L10 FeNi (space group P4/mmm) by GGA-PBEsol -> mean density of states in a window of roughly ±0.2 eV centred on E$_F$ 0.636 states/eV per atom, mean magnitude of the group velocity on the Fermi surface 4.494 10⁵ m/s, spin polarisation near the Fermi level -29.62 %, maximum site-projected spin moment 2.522 μ_B [experiment: Fe0.5Ni0.5 (alloy, Fm-3m): ordered moment = 2.6 μB (for Fe, neutron diffraction and magnetometry)]
CaCu$_2$Al (space group R3m, No. 160), (11$\bar{2}$0) slab, slab thickness = 4.2 Å by rev-vdW-DF2 -> mean density of states in a window of roughly ±0.2 eV centred on E$_F$ 0.824 states/eV per atom
Ta$_3$Mo$_3$C$_4$ (space group P4mm, No. 99), (110) slab, slab thickness = 6.6 Å by r²SCAN -> mean density of states in a window of roughly ±0.2 eV centred on E$_F$ 0.488 states/eV per atom
LaRhAsF (space group P4/nmm, No. 129), (100) slab, slab thickness = 12.0 Å by HSE (remark: doubtful: the average over energy may be far from the value at the Fermi level itself, and can even change the other way) -> mean density of states in a window of roughly ±0.2 eV centred on E$_F$ 0.208 states/eV per atom
PtTe$_5$ (space group Cmmm, No. 65), (100) slab, slab thickness = 6.2 Å by GGA-PBEsol -> mean density of states in a window of roughly ±0.2 eV centred on E$_F$ 0.490 states/eV per atom
YTiNbIr2 (space group I-4m2), (100) surface, 4.3 Å film by HSE -> mean density of states in a window of roughly ±0.2 eV centred on E$_F$ 0.522 states/eV per atom
La6In2Sb (space group P-62m), (10-10) surface, 22.6 Å film by HSE -> mean density of states in a window of roughly ±0.2 eV centred on E$_F$ 1.112 states/eV per atom
Ga2Al3O8 (space group C2/m), (100) surface, 13.5 Å film by r²SCAN -> mean density of states in a window of roughly ±0.2 eV centred on E$_F$ 0.559 states/eV per atom
Pd4Ge (space group Cmmm), (100) surface, 8.0 Å film by HSE -> mean density of states in a window of roughly ±0.2 eV centred on E$_F$ 0.289 states/eV per atom
HfTaSi, slab model of the (001) surface, film thickness ~7 Å, plane indexed on the ordered lattice, Ti replacing the outermost Hf atoms by r²SCAN -> mean density of states in a window of roughly ±0.2 eV centred on E$_F$ 0.682 states/eV per atom
L12 Co$_3$Pd, (111) slab, slab thickness = 6.2 Å by v2-sregTM -> mean density of states in a window of roughly ±0.2 eV centred on E$_F$ 1.044 states/eV per atom, spin polarisation near the Fermi level -62.12 %, maximum site-projected spin moment 1.907 μ_B
Zr$_3$PtNi$_2$Zn$_3$ (space group P$\bar{6}$2m, No. 189), (10$\bar{1}$0) slab, slab thickness = 12.0 Å by HSE -> mean density of states in a window of roughly ±0.2 eV centred on E$_F$ 0.550 states/eV per atom
Pd$_5$AgZn$_4$ (space group P4/mmm, No. 123), (101) slab, slab thickness = 11.4 Å by HSEsol -> mean density of states in a window of roughly ±0.2 eV centred on E$_F$ 0.223 states/eV per atom
body-centered cubic Ta, (311) slab, slab thickness = 3.5 Å by vdW-DF2 -> mean density of states in a window of roughly ±0.2 eV centred on E$_F$ 1.474 states/eV per atom
YScGa (space group P4/nmm), (100) surface, 12.7 Å film by r2SCAN+D3(BJ)+SOC -> mean density of states in a window of roughly ±0.2 eV centred on E$_F$ 1.228 states/eV per atom
Fe$_4$CoPt$_2$Ni (space group P4mm, No. 99), (110) slab, slab thickness = 9.4 Å by r²SCAN -> mean density of states in a window of roughly ±0.2 eV centred on E$_F$ 0.637 states/eV per atom, maximum site-projected spin moment 3.412 μ_B